* MnRuGe₄ in I4/mcm, No. 140: r2SCAN plasma frequency 1.89 eV, rms Fermi velocity 5.08 ×10⁵ m/s, resistivity times mean free path 77.1 ×10⁻¹⁶ Ω m², lowest plasma frequency 1.55 eV, highest plasma frequency 2.43 eV, resistivity times mean free path along best axis 50.4 ×10⁻¹⁶ Ω m²
* YCo₅Ga₇ in Imm2, No. 44: r2SCAN magnetic moment 0.5 μB/atom
* TlAgNpSe₃ in Cmcm, No. 63: r²SCAN+rVV10 sizes of spin moments (with spin-orbit coupling, Np) 2.93 μB
* C₉H₁₈N₄O₅ in P2₁, No. 4: r²SCAN with spin–orbit coupling valence spin splitting 0.00 meV, conduction spin splitting 0.00 meV